DFT results

a free-standing (011) film of 8 cation layers cut from polar orthorhombic (Pca21) Hf0.5Zr0.5O2, polar axis c, Hf and Zr in alternate planes, at +1.5% biaxial strain, bare
functional: PBEsol on r²SCAN+rVV10 geometries
remark: not checked against measurements; it may have no barrier to the lower form; only metastable
ΔE_vac (P+ surface minus P− surface): -1.48 eV